First-principles data

## Ac2FeN3 in Immm
r²SCAN results
max. atomic spin moment m$_{s}$: 2.498 Bohr magnetons